Crystal  System  Functional  Remark  Result
reduced-density amorphous InGaZnO₄ (ρ = 5.53 g cm⁻³)  O atom (bonded to 1 In and 2 Ga; 2.41 Å from the defect) at an O vacancy (charge +2; the missing O was bonded to 1 In, 2 Ga and 1 Zn; nearest metals In at 2.4 Å, Ga at 2.5 Å, Zn at 2.5 Å, Ga at 2.7 Å and Ga at 3.3 Å)  LAK on r2SCAN geometries  such values missed their lab check; a learned potential made the glass  quadrupole coupling C_Q of ¹⁷O 6.00 MHz
amorphous Ga-Zn-O with Ga:Zn = 2:1  O atom (bonded to 2 Ga and 1 Zn; to 2 Ga and 2 Zn without the defect; 2.84 Å from the defect) at an O vacancy holding one H (charge -1; as H on metal; the missing O was bonded to 2 Ga and 1 Zn; nearest metals Ga at 1.3 Å, Ga at 2.0 Å, Zn at 2.1 Å, Ga at 3.1 Å and Ga at 3.3 Å)  r2SCAN  such values missed their lab check; a learned potential made the glass; metals trap two of the electrons, and in HSE06 such forms are almost never as stable as charge +1  quadrupole coupling C_Q of ¹⁷O 5.02 MHz; field-gradient asymmetry η 0.58
amorphous 5:1:6 indium-gallium-zinc oxide  O atom (bonded to 2 In and 1 Zn; 3.27 Å from the defect) at interstitial H (charge +1; as a hydroxyl; nearest metals In at 2.5 Å, In at 2.7 Å, In at 2.7 Å, Zn at 2.8 Å and Zn at 3.0 Å)  HSE06 on r2SCAN geometries  such values missed their lab check; a learned potential made the glass  quadrupole coupling C_Q of ¹⁷O 2.83 MHz
amorphous Ga2O3  O atom (bonded to 4 Ga; 3.82 Å from the defect) at an O vacancy (charge 0; the missing O was bonded to 2 Ga; nearest metals Ga at 1.3 Å, Ga at 1.6 Å, Ga at 3.0 Å, Ga at 3.5 Å and Ga at 3.7 Å)  r2SCAN  such values missed their lab check; a learned potential made the glass; includes a lasting rearrangement of the glass  quadrupole coupling C_Q of ¹⁷O -3.38 MHz; field-gradient asymmetry η 0.17
amorphous Ga-Zn-O with Ga:Zn = 1:2  O atom (bonded to 4 Zn; 3.66 Å from the defect) at interstitial H (charge +1; as a hydroxyl; nearest metals Zn at 2.5 Å, Zn at 2.7 Å, Zn at 2.8 Å, Ga at 2.8 Å and Ga at 3.1 Å)  LAK on r2SCAN geometries  such values missed their lab check; a learned potential made the glass; includes a lasting rearrangement of the glass  quadrupole coupling C_Q of ¹⁷O 1.82 MHz
amorphous 1:3:2 indium-gallium-zinc oxide  O atom (bonded to 2 Ga and 2 Zn; 3.18 Å from the defect) at interstitial H (charge -1; as H on metal; nearest metals Zn at 1.6 Å, Ga at 1.8 Å, Zn at 2.8 Å, Zn at 2.9 Å and Ga at 2.9 Å)  r2SCAN  such values missed their lab check; a learned potential made the glass; usually not the lowest form at this charge  quadrupole coupling C_Q of ¹⁷O -2.32 MHz; field-gradient asymmetry η 0.88
amorphous In-Ga-Zn oxide (In:Ga:Zn = 3:1:2)  O atom (bonded to 3 In and 1 Zn; 3.29 Å from the defect) at interstitial H (charge +1; as a hydroxyl; nearest metals Zn at 2.5 Å, In at 2.5 Å, Zn at 2.7 Å, In at 2.8 Å and Ga at 3.5 Å)  HSE06 on r2SCAN geometries  such values missed their lab check; a learned potential made the glass; includes a lasting rearrangement of the glass  quadrupole coupling C_Q of ¹⁷O 2.98 MHz
amorphous 2:1:2 indium-gallium-zinc oxide  O atom (bonded to 2 Ga and 1 Zn; 3.77 Å from the defect) at an O vacancy (charge 0; the missing O was bonded to 2 In and 2 Zn; nearest metals Zn at 1.6 Å, Zn at 1.7 Å, In at 1.9 Å, In at 2.6 Å and Ga at 3.4 Å)  HSE06 on r2SCAN geometries  such values missed their lab check; a learned potential made the glass  quadrupole coupling C_Q of ¹⁷O 4.11 MHz
amorphous Ga-Zn-O with Ga:Zn = 1:5  O atom (bonded to 1 Ga and 3 Zn; 3.08 Å from the defect) at an O vacancy holding one H (charge +1; as H on metal; the missing O was bonded to 4 Zn; nearest metals Zn at 1.7 Å, Zn at 2.1 Å, Zn at 2.8 Å, Zn at 3.2 Å and Zn at 3.6 Å)  HSE06 on r2SCAN geometries  such values missed their lab check; a learned potential made the glass; includes a lasting rearrangement of the glass  quadrupole coupling C_Q of ¹⁷O 3.39 MHz
amorphous In-Ga-Zn oxide (In:Ga:Zn = 4:1:1)  O atom (bonded to 3 In; 2.56 Å from the defect) at interstitial H (charge +1; as a hydroxyl; nearest metals In at 2.6 Å, Zn at 2.6 Å, In at 2.7 Å, In at 2.8 Å and Ga at 3.2 Å)  r2SCAN  such values missed their lab check; a learned potential made the glass; the sign means little, as η is near 1  quadrupole coupling C_Q of ¹⁷O 5.53 MHz; field-gradient asymmetry η 0.91
amorphous In-Ga-O with In:Ga = 2:1  O atom (bonded to 2 In and 1 Ga at 1.84 to 2.24 Å), defect-free quenched configuration #1  LAK on r2SCAN geometries  such values missed their lab check; a learned potential made the glass  quadrupole coupling C_Q of ¹⁷O 4.06 MHz
amorphous Ga-Zn-O with Ga:Zn = 5:1  O atom (bonded to 3 Ga; 2.62 Å from the defect) at interstitial H (charge +1; as a hydroxyl; nearest metals Ga at 2.3 Å, Ga at 2.4 Å, Zn at 2.4 Å, Ga at 2.7 Å and Ga at 2.8 Å)  HSE06 on r2SCAN geometries  such values missed their lab check; a learned potential made the glass  quadrupole coupling C_Q of ¹⁷O 4.42 MHz
amorphous In-Zn oxide (In:Zn = 1:1)  O atom (neighbours Zn at 1.96 Å (which has 4 O), Zn at 1.98 Å (4 O), In at 2.17 Å (5 O), In at 2.35 Å (6 O); 2.43 Å from the defect) at interstitial H (charge -1; as H on metal; nearest metals Zn at 1.6 Å, In at 1.9 Å, Zn at 2.4 Å, Zn at 2.7 Å and In at 2.8 Å)  r2SCAN  such values missed their lab check; a learned potential made the glass; usually not the lowest form at this charge  quadrupole coupling C_Q of ¹⁷O 2.96 MHz; field-gradient asymmetry η 0.65
amorphous 3:1:1 indium-gallium-zinc oxide  O atom (bonded to 2 In and 1 Zn; 3.08 Å from the defect) at an O vacancy holding one H (charge -1; as H on metal; the missing O was bonded to 3 In and 1 Ga; nearest metals Ga at 1.4 Å, In at 2.0 Å, In at 2.5 Å, In at 3.6 Å and Ga at 3.9 Å)  HSE06 on r2SCAN geometries  such values missed their lab check; a learned potential made the glass; metals trap two of the electrons, and in HSE06 such forms are almost never as stable as charge +1  quadrupole coupling C_Q of ¹⁷O 5.17 MHz
amorphous 1:1:2 indium-gallium-zinc oxide  O atom (bonded to 1 In, 1 Ga and 2 Zn; 3.15 Å from the defect) at interstitial H (charge -1; as H on metal; nearest metals Zn at 1.7 Å, Zn at 1.7 Å, Zn at 2.7 Å, In at 2.9 Å and Zn at 3.0 Å)  HSE06 on r2SCAN geometries  such values missed their lab check; a learned potential made the glass; usually not the lowest form at this charge  quadrupole coupling C_Q of ¹⁷O -4.39 MHz
amorphous 2:3:1 indium-gallium-zinc oxide  O atom (bonded to 1 In, 1 Ga and 1 Zn at 1.82 to 2.10 Å), defect-free quenched configuration #1  r2SCAN with semicore states  such values missed their lab check; a learned potential made the glass  quadrupole coupling C_Q of ¹⁷O 3.81 MHz